DFT results

| crystal | case | functional | remark | core-level Pd 3d5/2 binding energy (from the Fermi level, calibrated to one measured line) [eV] | core-level Pd 3d5/2 binding-energy shift (relative to the substrate's own line) [eV] | initial-state part of the Pd 3d5/2 shift (relative to the substrate's own line) [eV] | final-state (screening) part of the Pd 3d5/2 shift (relative to the substrate's own line) [eV] |
|---|---|---|---|---|---|---|---|
| bare Pd(111) | surface Pd atom (bonded to 9 Pd, and to Al of the adsorbate; level with the adsorbate-free surface's top heavy atom; one of 2 alike) beside the adsorbed product of the step AlMe3 → AlMe2* + Me*, coverage 0.95 per nm² | r2SCAN ΔSCF on r2SCAN+rVV10 geometries | its lab check passed, but had no case like this; the product may have lower forms | 335.46 | 0.38 | -0.11 | 0.49 |